Computed values

[r2SCAN meta-GGA] interstitial C at the coincidence interface of Si-terminated CoSi2(111) with N-terminated wurtzite AlN(000-1), A = 1.10 nm² per solute, coincidence lattice of 9:13 surface meshes, azimuthal rotation 13.9°, AlN strained by 0.7% and 0.7% (remark: this method missed its lab check; an idealized interface, with no sites tried inside the AlN; it's nearly two separate defects in one place; on the faces it's nearly two separate defects; the conductor would break within itself first; includes a transfer of charge that parted faces wouldn't have): Δ(2γ_int) per solute atom in the Rice-Wang model, solute on the AlN fracture surface (negative = embrittling) = -1.63 eV, ΔW_sep (solute on the AlN fracture surface) = -0.24 J/m^2
[DFT (PBEsol)] tungsten at the coincidence-lattice interface of rhodium (111) with the tantalum-terminated (0001) face of WC-type TaN, A = 1.00 nm² per solute, coincidence lattice of 16:13 surface meshes, azimuthal rotation 13.9°, TaN strained by 1.5% and 1.5% (remark: the same calculation in r2SCAN missed its lab check; an idealized interface, with no sites tried inside the TaN; the conductor would break within itself first): change in Griffith work of interfacial separation per solute atom (Rice-Wang, negative if embrittling), solute on the rhodium fracture surface = -0.45 eV